DFT results

aqueous Zr(OH)F2-OZr(OH)3, before any attack on the bond shown by the dash
functional: B3LYP-D4/C-PCM
d(Zr–O) for the bond to the leaving group: 1.943 Å

second saddle point along the reaction coordinate for Zr–O cleavage by HF2⁻ in water (ZrO2 modeled as a ZrF3-OZr(OH)3 cluster), 3 further explicit waters, etchant at 1 mol/L, a path on which the metal first binds the new group; at this point: Zr-F forms and Zr-O breaks
functional: B3LYP-D4/C-PCM
d(Zr–O) for the bond to the leaving group: 2.009 Å
magnitude of the imaginary wavenumber: 114 cm^-1
forming Zr–F bond distance: 2.843 Å
∠(forming bond, bond to LG): 79 °